Calculated properties

gaseous Pt(vtms)(CO)2, name: dicarbonyl(vinyltrimethylsilane)platinum
functional: ωB97X-D3(BJ)
smallest platinum–carbon internuclear separation (central atom to ligand): 1.936 angstrom
longest Pt(center)–C(ligand) distance: 2.128 angstrom
angle C-Pt-C: 109 °
smallest C-Pt-vtms angle: 125 degrees
largest C-Pt-vtms angle: 127 degrees

the aqueous cleavage of the Si-N bond of Si(CH3)3-NHSiH3 (a cluster model of SiCN) by H2F3⁻, 3 further explicit waters, etchant at 1 mol/L, direct path with no adduct
functional: PBE0-D3(BJ)/SMD//B3LYP-D4
remark: this method missed its lab check; ωB97M-V's Si-N barriers are far below those from measured etch rates
Gibbs free energy barrier at 25 °C (largest rise from the reactants or any preceding minimum): 61.1 kJ/mol
log10 of the pseudo-first-order Eyring rate constant per bond in s⁻¹ at 25 °C and 1 mol/L etchant: 2.1

gaseous InCpMe, name: (cyclopentadienyl)(methyl)indium
functional: binary-encounter-Bethe (BEB) theory on G0W0 levels//ωB97X-D3(BJ)
remark: not checked against measurements
total electron impact ionisation cross-section at 50 eV: 20.0 Å²
total electron impact ionisation cross-section at 70 eV: 20.8 Å²
total electron impact ionisation cross-section at 100 eV: 20.0 Å²
total electron impact ionisation cross-section at 200 eV: 15.8 Å²
total electron impact ionisation cross-section at 500 eV: 9.33 Å²
total electron impact ionisation cross-section at 1000 eV: 5.69 Å²

thermal ALD of Cu on Cu(111) from [CuI]3, then SiH(CH3)3, doses: 10 Pa for 2 s then 100 Pa for 10 s, with 5 s purges
functional: a mean-field microkinetic model on rev-vdW-DF2 (worse than guessing on published processes)
remark: this model missed its lab check; growth may be false or begin too cold, as the functionals may put it too far downhill; self-limited growth
net Cu loading per cycle at T = 200 °C: 2.2 atoms/nm²
net Cu loading per cycle at T = 300 °C: 5.4 atoms/nm²

hydroxylated wurtzite ZnO(0001), with 5.6 bridging OH per nm², ordered monolayer of the aminosilane C16H37NSi (O-H* + R-SiMe2(NMe2) → O-SiMe2R* + HNMe2, R = dodecyl), Γ = 2.22 molecules nm⁻², 2/cell
functional: rev-vdW-DF2
remark: this kind of calculation missed its lab check; the polar slab has an unscreened field; such changes were mostly too negative
surface-dipole contribution to the work function change on coating (vacuum-level step, no band bending): 0.64 eV

rhombohedral GaInZnO4 (R3m), B incorporated on the In sublattice (B_In), ordered host, q = 0, B relaxes off-site to an interstitial-like position next to a vacancy, n_def = 1 × 10²⁰ cm⁻³
functional: r2SCAN + T-matrix and Boltzmann transport
remark: this method missed its lab check; the real, disordered material conducts heat much less well
avg. phonon-defect scattering rate (ΔM only, f = 1 THz): 0.19 ns⁻¹

cubic BAs, As–As defect pair (As_B–As_B), charge-state-specific ground-state geometry
functional: DD-r2SCAN
remark: not checked against measurements
defect relaxation volume for q = 0: 33.8 Å3
lowest (most negative or least positive) strain derivative of the formation energy among defect orientations, (001) biaxial tension, q = 0: -530 meV/%
(dE_f/dε_∥)_max over orientations, (001) biaxial strain, tension positive, q = 0: -349 meV/%
minimum ∂E_form/∂ε over orientations, uniaxial tension along [110] with lateral relaxation, charge state 0: -263 meV/%
strain sensitivity of the defect formation energy under [110] uniaxial tensile stress, signed maximum over orientations (q = 0): -120 meV/%

Cl diffusion along the Σ3 (112)[1-10] symmetric tilt grain boundary in bcc W
functional: r2SCAN
remark: this method missed its lab check
substitutional chlorine energy relative to the most stable chlorine state there: 0.00 eV
energy difference between the substitutional Cl–vacancy pair on W sites and the most stable state of Cl there: 1.44 eV

a 4-atom Sb cluster on Si(100)-(2×1), with one H on each dimer atom, lowest form found, unreacted with the surface
functional: r2SCAN+rVV10
remark: this method missed its lab check; a much lower form may have been missed; rests on an intact structure that is metastable against reacting with the surface; the flat form isn't level
energy gain per atom on clustering of isolated adatoms (positive if clustering is favourable): 2.14 eV
energy required to detach a single atom from the cluster onto the bare surface as an isolated adatom: 3.62 eV
reaction energy for dissociation into adsorbed fragments of 2 and 2 atoms: 3.27 eV

Ge (Fd-3m), Mn on Ge's site at the 30° Shockley partial, Burgers vector 1/6⟨112⟩, line along ⟨110⟩, glide plane (111), core structure: glide set, with its core atoms paired along the line, one defect per 16.1 Å of line
functional: r2SCAN
shortest interatomic distance to Mn at the core in charge state -1: 2.47 angstrom
Löwdin Q(Mn), core site, charge state -1: 0.98 e
Hirshfeld moment on the Mn atom at the dislocation core (q = -1): 3.98 Bohr magnetons
core-centre distance of the minimum-energy site, charge -1: 2.1 angstrom
excess Voronoi volume of its most stable site in the clean dislocation core, for charge state -1: 8.5 %

gas-phase ligand exchange Ru(CH3)Cp(CO)2 + AlCl3 → Ru(CH3)Cl(CO)2 + AlCpCl2
functional: ωB97X-D3(BJ)
relative entropy ΔS of the singlet TS in step 1 of 2 at 298 K and 1 bar (separated reactants as zero): -172.0 J/(mol K)
ΔZPVE (TS minus isolated reactants, singlet PES, step 1 of 2): -1.2 kJ/mol

a-InZnO (In:Zn = 5:1), O atom (bonded to 2 In and 1 Zn; 3.77 Å from the defect) at interstitial H (charge +1; as a hydroxyl; nearest metals Zn at 2.3 Å, In at 2.4 Å, In at 2.4 Å, In at 2.6 Å and In at 3.7 Å)
functional: HSE06 on r2SCAN geometries
remark: such values missed their lab check; a learned potential made the glass; the sign means little, as η is near 1
¹⁷O quadrupolar coupling constant C_Q: -4.24 MHz

unpassivated, adsorbate-free Ge(001) surface, 2×1, reaction Bi (second layer) + Ge (top layer) → Bi (top layer) + Ge (second layer) (direct exchange between the top two layers; the two bonded atoms swap places directly, with no adatom or vacancy to help), 2.56 nm² surface cell
functional: RPBE//r2SCAN+rVV10
remark: not checked against measurements
ΔE_rxn: -0.89 eV

amorphous SiO2 surface model (OH coverage = 4.1 nm⁻²), loss peak (mostly the O-H stretch of hydrogen-bonded OH bonded to Si; the lower in wavenumber of 2 such) in the infrared difference spectrum (after less before, reacting groups only, field normal to the surface, 20 cm-1 line width) of the step O-H* + SiMe3Cl → O-SiMe3* + HCl, cell area 1.5 nm²
functional: r2SCAN+rVV10
remark: such values missed their lab check in r2SCAN+rVV10; one small patch, and a learned potential made the glass; the product may have lower forms
harmonic vibrational frequency: 3512 cm^-1

cubic BN, O–C defect pair (O_N–C_B), charge +1, spin 1/2, about C3v symmetry, nucleus: N with 1 C at 1.44 Å and 3 B at 1.58 to 1.60 Å, 1.44 Å from the atom with the most spin, mean of 3 alike
functional: PBEsol on HSE06 geometries
¹⁴N isotropic hyperfine coupling constant: -4.41 MHz
¹⁴N anisotropic hyperfine constant b (A∥ = a + 2b): 1.97 MHz
CQ(¹⁴N): 2.30 MHz
integrated spin magnetization in the atom's Voronoi volume: 0.026 electrons

O vacancy close to the Ge(110)/GeO2 interface, z = 3.3 Å into a-GeO2 (z = 0 at interface 1), bonding neighbors: 2 Ge
functional: TASK
remark: one site in one model; shallow levels aren't counted
thermodynamically stable charge state across the entire band gap of Ge: 0.00 e

a-In–Ga–Zn–O with cation ratio In:Ga:Zn = 1:4:1, Zn atom (neighbours O at 1.93, 1.94, 2.00 and 2.00 Å; nearest metal Ga at 3.00 Å), quenched structure 4, no defects
functional: r2SCAN
remark: not checked against measurements; a learned potential made the glass
Zn 1s binding energy shift without final-state effects, relative to the Zn average in the defect-free film: -0.32 eV

clean Rh(111), band of the antisymmetric deformation of CH3 bonded to two Rh (mixed with the umbrella of CH3 bonded to two Rh; the higher in wavenumber of 2 such; one mode per cell) at the reacting site after the step AlMe3 → AlMe2* + Me*, cell area 1.0 nm²
functional: PBEsol
remark: such values missed their lab check in r2SCAN+rVV10; the product may have lower forms
harmonic vibrational frequency: 1486 cm^-1

ZrHfO4 (Pc), Ta–Sr defect pair (Ta_Hf–Sr_Hf), polar orthorhombic phase, Hf and Zr in alternate (001) planes, charge -1, atom: Ta with 7 O at 1.86 to 2.25 Å, part of the defect
functional: r2SCAN
QTAIM atomic charge of Ta in the ground state: 2.91 e

clean β-Ga2O3(010) surface, surface Ga atom (bonded to H and 3 O; 0.1 Å above the adsorbate-free surface's top heavy atom) beside reacted SiH4 (split into SiH3 (on O) and H (on Ga)), θ = 0.73 nm⁻²
functional: HSE06 ΔSCF on r2SCAN+rVV10 geometries
remark: its lab check passed, but had no case like this; the surface is metastable, as it has a lower form; its calibration, in a metal, may not carry over; other products may be lower
binding energy Eb of the gallium 2p3/2 level with respect to the vacuum level of the surface without adsorbates (calibrated to one measured line): 1123.19 eV

bulk SiGe (F-43m) in which 1.56% of the silicon sites are occupied by lead (impurity density 3.7×10²⁰ cm⁻³), ordered alloy host at its undoped r2SCAN lattice constants, with a periodic neutral impurity array
functional: r2SCAN
remark: not checked against measurements
average linear lattice expansion if the cell were free to relax: 0.193 %
(Δa/a)/N_dopant: 5.28 Å3
calculated band gap change due to dopant-induced lattice strain alone: 0.009 eV

monoclinic B4C (Cm), Te incorporated on the C sublattice (Te_C), Wyckoff 2a site, 6-fold coordinated by B, mean neighbour distance 1.74 Å
functional: r2SCAN with HSE06 band edges
zero-phonon energy for hole capture at a centre of charge 0: 2.16 eV
Franck–Condon shift for hole capture at charge 0: 0.65 eV
avg. phonon energy (h⁺ capture at q = 0): 69 meV
classical barrier height Eb for nonradiative h⁺ capture at q = 0: 0.87 eV
FWHM at 300 K of the luminescence from hole capture by a centre of charge 0: 0.54 eV

NO overlayer on the Al/Cu-terminated η2-CuAl(001) surface, indexed with b < c < a, surface cell area 1.23 nm²
functional: r2SCAN+rVV10//rev-vdW-DF2
remark: not checked against measurements; the surface itself rearranges; at best metastable in rev-vdW-DF2
mean adsorption energy per adsorbate at 5.7 per nm² (negative values mean binding): -2.66 eV

(001) face of monoclinic HfO2, reconstructed while bare and then modified by O-to-S exchange at 0.9 per nm², recoil ejection of Hf from the surface, kick along the outward normal to the Hf atom, which has 5 Hf-O and 1 Hf-S bonds to the surface and lies 0.88 Å below the highest atom, 1.06 nm² cell at 0 K, one trajectory after a recoil of 15.38 eV, the departing fragment being the kicked atoms with any ligands that hung on them, less any that have broken away
functional: r2SCAN molecular dynamics
remark: may be off, as the trajectory didn't conserve energy well
out-of-plane kinetic energy of the departing fragment at 131.11 fs: 1.55 eV
out-of-plane kinetic energy of the departing fragment at 172.74 fs: 1.10 eV
out-of-plane kinetic energy of the departing fragment at 219.7 fs: 0.92 eV
out-of-plane kinetic energy of the departing fragment at 269.36 fs: 1.04 eV